{"formula": "tetragonal ZnF2", "case": "hole-type charge carriers", "xc": "r2SCAN + SOC", "Seebeck coefficient at 300 K and a carrier concentration of 1e+18 cm⁻³ [μV K⁻¹]": 794, "Seebeck coefficient at 300 K and a carrier concentration of 1e+19 cm⁻³ [μV K⁻¹]": 597, "Seebeck coefficient at 300 K and a carrier concentration of 1e+20 cm⁻³ [μV K⁻¹]": 406, "Seebeck coefficient at 300 K and a carrier concentration of 1e+21 cm⁻³ [μV K⁻¹]": 239}
{"formula": "triclinic Al1 Cu4 In3 Se8", "sg": "P1", "case": "electrons in the conduction band", "xc": "HSE06 + SOC", "Seebeck coefficient at 300 K and a carrier concentration of 1e+18 cm⁻³ [μV K⁻¹]": -216, "Seebeck coefficient at 300 K and a carrier concentration of 1e+19 cm⁻³ [μV K⁻¹]": -73, "Seebeck coefficient at 300 K and a carrier concentration of 1e+20 cm⁻³ [μV K⁻¹]": -22}
{"formula": "monoclinic Ba1 O6 V2", "sg": "C2/m", "case": "hole-type charge carriers", "xc": "r2SCAN + SOC", "remark": "The holes are so heavy that they may hop rather than move in bands, which the calculation assumes", "Seebeck coefficient at 300 K and a carrier concentration of 1e+18 cm⁻³ [μV K⁻¹]": 824, "Seebeck coefficient at 300 K and a carrier concentration of 1e+19 cm⁻³ [μV K⁻¹]": 626, "Seebeck coefficient at 300 K and a carrier concentration of 1e+20 cm⁻³ [μV K⁻¹]": 428, "Seebeck coefficient at 300 K and a carrier concentration of 1e+21 cm⁻³ [μV K⁻¹]": 230}
{"formula": "BaSF", "sg": "C2/m", "case": "holes", "xc": "HSE06 + SOC", "Seebeck coefficient at 300 K and a carrier concentration of 1e+18 cm⁻³ [μV K⁻¹]": 741, "Seebeck coefficient at 300 K and a carrier concentration of 1e+19 cm⁻³ [μV K⁻¹]": 543, "Seebeck coefficient at 300 K and a carrier concentration of 1e+20 cm⁻³ [μV K⁻¹]": 344, "Seebeck coefficient at 300 K and a carrier concentration of 1e+21 cm⁻³ [μV K⁻¹]": 143}